Simulation summary

DFT (PBE) run on PtPdGeSi (space group Pmn21), (100) surface, 5.4 Å film finished: work function Φ = 4.6 eV
DFT (PBE) run on Co-Pd compound CoPd (space group R-3m, no. 166), (10-10) surface plane, 3.8 Å thin film finished: work function Φ = 4.5 eV
PW91 run on Zr6CN5 (space group C2/m, no. 12), (100) surface plane, 4.8 Å thin film finished: work function Φ = 2.4 eV
DFT (PBEsol) run on Ta-Zr-Cu compound TaZrCu (space group I4mm, no. 107), (100) surface plane, 4.3 Å thin film finished: work function Φ = 4.0 eV
DFT (PBE) run on LiAg (space group R-3m), (10-10) surface, 6.8 Å film finished: work function Φ = 3.3 eV
RPBE run on Ni-Cu-Sn compound Ni2CuSn (space group Ama2, no. 40), (100) surface plane, 6.5 Å thin film finished: work function Φ = 4.4 eV
DFT (PBE) run on PbGe2C (space group P-6m2, no. 187), (11-20) surface plane, 7.9 Å thin film finished: work function Φ = 4.0 eV
DFT (PBE) run on MoB (space group I41/amd), (110) surface, 6.6 Å film finished: work function Φ = 4.7 eV
WC run on NaCl-type LuS, (110) surface plane, 7.5 Å thin film finished: work function Φ = 2.8 eV
DFT (LDA) run on MnSe2 (manganese selenide) (space group Pa-3, no. 205), (001) surface plane, 11.6 Å thin film (remark: not the ground state) finished: work function Φ = 5.0 eV
DFT (PBEsol) run on Al-Cu compound Al2Cu (space group P-3m1, no. 164), (10-10) surface plane, 4.9 Å thin film finished: work function Φ = 4.4 eV
DFT (PBE) run on Ta2NbC3 (tantalum niobium carbide) (space group I4/mmm, no. 139), (001) surface plane, 13.5 Å thin film finished: work function Φ = 3.7 eV